First-principles data

r²SCAN run on hafnium mononitride (space group Fm-3m), Be-on-N substitution (remark: not checked against measurements) finished: dissolution energy of Be with bulk Be and N2 as reference states = 4.38 eV
r²SCAN run on Mo3Al (space group Pm-3n), P trapped at a vacancy of Mo, P next to 11 Mo and 1 Al, one Al atom moved from its own site to a site of Mo, including the vacancy's formation, P taken from PH3 with release of H2, removed Mo referred to the pure element (remark: not checked against measurements) finished: E_sol (no ZPE) = 0.88 eV, solution energy E_sol including zero-point energy = 0.68 eV